DFT results

According to r2SCAN, TiNiZn5 in P4/mmm (+1.6% isotropic strain within the (001) plane) has a volume per atom of 15 Å³/atom. According to LDA, C15 TaCo2 in Fd-3m has a density of states N(E) averaged over approximately EF ± 0.2 eV of 1.633 states/eV per atom, a spin polarization near EF of -5.68 % and a largest local magnetic moment (spin contribution) of 0.125 μB. According to PET-OMAD-S (machine-learned potential), AuZn2Pb in P4/mmm has a compression modulus of 71 GPa. At the MACE-MPA-0 (machine-learned potential) level, Cd2SnPbP3Sb in P1 shows a formation energy per atom of 0.0 eV/atom.